DFT (r2SCAN) gives Mn2Hg2SeTe3 [Cm] a DOS near EF (about ±0.2 eV) of 0.046 states/eV per atom, a spin polarization ratio near the Fermi energy of 64.19 % and a largest atomic spin magnetic moment of 4.421 μB.